Sr2CuAg3Te4 (space group C222) by WC (remark: doubtful: it includes the strain energy of another functional's geometry) -> mixing energy relative to SrAg2Te2 and SrCu2Te2 in the I4/mmm structure 15.22 meV/atom